Computed values

With r2SCAN-D4//ωB97X-D3(BJ), we obtain for the gas-phase dissociative electron attachment e⁻ + MnCp(CO)2(PH3) → Mn(CO)2(PH3)⁻ + Cp (remark: not checked against measurements; the double hybrid and the other functionals disagree) a 0 K thermochemical threshold energy of 3.57 eV.
Calculations on a V_As–H complex near the interface of Al2O3 with As-terminated In0.5Ga0.5As(001) (1.1 Å below the upper Al2O3/As-terminated In0.5Ga0.5As(001) interface (interface 1), in the In0.5Ga0.5As) with r²SCAN (remark: one site in one model; one charge is only metastable; the same calculation in HSE06 missed its lab check) yield a +2/+1 trap level above the In0.5Ga0.5As valence band edge of 0.49 eV.
Calculations on Au at an interstitial site (Au(i)) in ordered InAs0.25P0.75 (No. 215) (ordered alloy) with HSE06 (remark: a lower state may be missing; this method missed its lab check) yield a max. stable charge state q of 1 e and a minimum stable charge state of 0.00 e.
With r²SCAN, we obtain for Tc substituting for Ge (TcGe) in rutile GeO2 (total magnetization (μB): 2 for q = +1, 3 for q = 0) (remark: such values missed their lab check) a relaxation energy in charge state +1, from the equilibrium geometry of charge state 0 of 0.74 eV, a Huang-Rhys parameter for charge state +1, from the relaxed geometry of charge state 0 of 9.3, an effective vibrational energy ħΩ of the charge +1 state along the +1/0 configuration coordinate of 72 meV, a relaxation energy in charge state 0, from the equilibrium geometry of charge state +1 of 0.77 eV, a Huang-Rhys parameter for charge state 0, from the relaxed geometry of charge state +1 of 9.7 and an effective vibrational energy ħΩ of the charge 0 state along the +1/0 configuration coordinate of 74 meV.
With r²SCAN, we obtain for a pair made of Be substituting for In and O substituting for P (BeIn–OP) in ZB InP (charge +2, atom: Be with 1 O at 1.50 Å and 2 P at 2.14 Å, part of the defect) a ground-state partial charge on beryllium from Bader analysis of 1.63 e.
Calculations on the gas-phase reaction Ni(acac)2 + SiCl4 → Ni(acac)Cl + SiCl3OC(CH3)(CHC(CH3)(O)) (acac: acetylacetonate) with transition-state theory with Eckart tunneling on ωB97M-V//ωB97X-D3(BJ) (remark: not checked against measurements; a ground state's spin is unsure; overstated, as the saddle lies below the reactants) yield a log10 of the per-collision reaction probability at 100 °C in the high-pressure limit of -6.7, a log10 of the per-collision reaction probability at 200 °C in the high-pressure limit of -6.7, a log10 of the per-collision reaction probability at 300 °C in the high-pressure limit of -6.7 and a log10 of the per-collision reaction probability at 400 °C in the high-pressure limit of -6.6.
Calculations on the aqueous cleavage of the Si-H bond of SiH2(NH2)-H (a cluster model of hydrogen-rich nitride or polysilazane) by HF (3 further explicit waters, etchant at 1 mol/L, an alternative to the lowest path found, associative path) with PBE0-D3(BJ)/SMD//B3LYP-D4 (remark: this method missed its lab check) yield a Gibbs free energy barrier at 25 °C (largest rise from the reactants or any preceding minimum) of 99.6 kJ/mol.
With PBEsol on rescaled r2SCAN geometries, we obtain for interstitial B in Ti2CN (I41/amd) (most stable site, B next to 1 N and 2 C and 1 Ti, B taken from B2H6 with release of H2) (remark: not checked against measurements) a solution energy without ZPE correction of 3.35 eV and a zero-point-corrected dissolution energy (zero-point term from r²SCAN) of 3.06 eV.